Calculated properties

CoErTh (P2$_1$/m) by anisotropic Eliashberg theory in r2SCAN -> superconducting temperature by anisotropic Eliashberg theory in r2SCAN 0.4 K
TiSnO4 (Cmmm) by r2SCAN+U -> calculated least direct gap 2.36 eV